Computed values

PET-OMat-S (machine-learned potential) gives NbAgCu₄ [F-43m] a ΔHf of 0.1 eV/atom. r²SCAN predicts that Sr₂ZrNbO₆ [C2/m] has a mean atomic volume of 14 Å^3/atom. LDA predicts that LiVSe₂ [R3m] has a mean atomic volume of 16 Å^3/atom. v2-sregTM gives Ba₃Au₂Zn₂P₄ [P-3m1] (external pressure of 6 GPa) a DOS near EF (about ±0.4 eV) of 0.186 states/eV per atom. HSE predicts that CsRbPtH4 [I-4m2] (-1% uniaxial strain along [100]) has a computed direct gap Eg,dir of 3.689 eV, an energy relative to the unstrained structure of 0.086 meV per atom and an axial stress under uniaxial loading (tensile positive) of -0.118 GPa. r²SCAN gives AgAu5In4Sb4 [P-1] a mean atomic volume of 24 Å^3/atom. GGA-PBEsol predicts that NbWCu₂Al₄ [C222] (atomic ordering with C222 symmetry) has a computed E_gap of 0.0 eV. GGA-PBEsol gives AuGaSe₂ [P-4m2] a frequency of the lowest Γ-point optical mode (negative values denote imaginary frequencies) of -28.41 cm^-1.